First-principles data

Within DFT-PBEsol, O incorporated on the F sublattice in CaF2 (space group I4/mmm) (under -2% of biaxial strain in the (001) plane, 6.25% O) is found to have a calculated maximum gap around the Fermi energy of 5.814 eV and a calculated ε(lowest unoccupied) − ε(highest occupied) of 0.000 eV. In experiments on undoped CaF2 (Fm-3m), the band gap is 12.0 eV (298 K).

Within DFT-PBE, PbSiC2(11-20) (space group R3m) (6.8 Å film) is found to have a VBM depth below vacuum of 3.81 eV.

A neutral Te vacancy (next to 3 Mo) in WMoTe4 (space group P-6m2) (24-atom cell, from the pure elements) was studied in vdW-DF (remark: doubtful: it includes the strain energy of another functional's geometry), where its energy of formation equals 2.05 eV.

Within DFT (LDA), a freestanding sheet of NiSe (space group P4/nmm) (1 layer) (remark: doubtful) is found to have an electronic density of states near the Fermi level (within about 0.2 eV) of 1.696 states/eV per atom.

Within hybrid DFT (HSE06), Ga3AsSb2(100) (space group Imm2) (6.4 Å film) is found to have an electron affinity of 4.34 eV.

Within GFN1-xTB (tight binding), In incorporated on the Nb sublattice in MoNbS4 (space group P-6m2) (1 in 4) (remark: doubtful: it relaxed to a cell whose proportions differ from the given one's by over 8%) is found to have an electronic density of states near the Fermi level (within about 0.4 eV) of 0.497 states/eV per atom.

Within PBE+D3(BJ), Sn2ZnNa6(010) (space group C2/m) (8.2 Å film) (remark: doubtful: it includes the strain energy of another functional's geometry) is found to have a surface formation energy of 0.53 J/m².

Within DFT (r2SCAN), IrO2(110) (space group P42/mnm) (16.0 Å film) is found to have a surface formation energy of 1.79 J/m².

Pd2CaAs2(100) (space group I4/mmm) (4.3 Å film) was studied in DFT-PBEsol, where its surface formation energy equals 0.84 J/m².

Ga2InPAs2 (space group P3m1) was studied in DFT-PBEsol (remark: doubtful: the gap is so narrow that the bands may be crossed or inverted), where its calculated minimum vertical band gap equals 0.026 eV.

Within DFT (r2SCAN), TaP4(101) (space group P4/mmm) (5.4 Å film) is found to have an E_vac − E_F of 4.75 eV.

YLuTa2O8 (space group C2) was studied in PBE0, where its calculated maximum gap around the Fermi energy equals 6.421 eV and its calculated ε(lowest unoccupied) − ε(highest occupied) equals 6.421 eV.

Within GFN1-xTB (tight binding), MoReW2S7Se (space group Pm) (remark: doubtful: it relaxed to a cell whose proportions differ from the given one's by over 8%) is found to have a calculated band-gap energy of 0.00 eV.

CuCo(11-20) (space group P-6m2) (4.9 Å film) was studied in RPBE, where its electronic density of states near the Fermi level (within about 0.2 eV) equals 1.068 states/eV per atom, its near-E_F spin polarization equals -60.15 % and its largest on-site spin moment equals 1.858 μB.

The (0001) surface of Co3Ga (space group P63/mmc) (4.0 Å film) was studied in SevenNet-l3i5 (machine-learned potential), where its surface formation energy equals 1.85 J/m².

NbHfC2 (space group P-6m2) was studied in DFT (LDA) (remark: doubtful: it includes the strain energy of another functional's geometry), where its formation energy equals -0.74 eV atom⁻¹.

A sheet of InAlTe2 was studied in DFT-PBE, where its average in-plane Young's modulus Y_2D equals 46.14 N/m.

Bi4SbAs3 (space group R3m) was studied in PW91 (remark: doubtful: it includes the strain energy of another functional's geometry), where its mixing energy relative to BiSb and BiAs in the R3m structure equals 21.92 meV per atom.

Within DFT (r2SCAN), WAg3 (space group Fm-3m) (remark: doubtful: it includes the strain energy of another functional's geometry) is found to have an enthalpy of mixing ΔH_mix with respect to pure Im-3m tungsten and Im-3m silver of 909.4 meV per atom.

GeSiCSn(11-20) (space group P3m1) (7.5 Å film) was studied in DFT (r2SCAN), where its calculated minimum vertical band gap equals 0.332 eV.

InScFeS4 (space group Imma) was studied in DFT-PBEsol, where its electronic density of states near the Fermi level (within about 0.4 eV) equals 0.433 states/eV per atom, its near-E_F spin polarization equals -97.37 % and its largest on-site spin moment equals 3.270 μB.

Within DFT (r2SCAN), Ga2PSb (space group P3m1) is found to have a lattice parameter a of 4.082 Å, a lattice constant c of 6.762 Å, a density of 4.972 g/cc, an average nearest-neighbor distance of 2.443 Å and an average nearest-neighbor distance around P (CN = 4) of 2.440 Å.

Within revPBE, N substituting for O (6-fold site) in Sr2HfTiO6 (space group I4/m) (8.33% N) is found to have a total spin moment per cell of 1 μB and a largest on-site spin moment of 0.601 μB.

Within AM05, the (0001) surface of corundum-type In2O3 (space group R-3c) (9.7 Å film) is found to have an electron affinity of 5.00 eV. Experimentally, In2O3 (Ia-3) has an electron affinity of 4.5 eV.